formula, symmetry, case, method, E_m(V_O) along the lowest-barrier path (MLIP) [eV]
silver tantalate, No. 62, "ion: O, by: vacancy, directions: 1", a learned potential (on structures that it relaxed and DFT didn't), 0.59
LaAlTeO6, No. 163, "ion: O, by: vacancy, directions: 1", a learned potential (on structures that it relaxed and DFT didn't), 1.87
La2MgO4, No. 139, "ion: O, by: vacancy, directions: 1", a learned potential (on structures that it relaxed and DFT didn't), 0.21
Zr3Ge2O10, I41/a, "ion: O, by: vacancy, directions: 1", a learned potential (on structures that it relaxed and DFT didn't), 1.43
Li2SiO3, Cmc21, "ion: O, by: vacancy, directions: 1", a learned potential (on structures that it relaxed and DFT didn't), 1.97
nickel(II) metavanadate, No. 12, "ion: O, by: vacancy, directions: 1", a learned potential (on structures that it relaxed and DFT didn't), 1.24
La2AgSb3O11, No. 201, "ion: O, by: vacancy, directions: 1", a learned potential (on structures that it relaxed and DFT didn't), 3.06
Ca2Ta2O7, Fd-3m, "ion: O, by: vacancy, directions: 1", a learned potential (on structures that it relaxed and DFT didn't), 2.80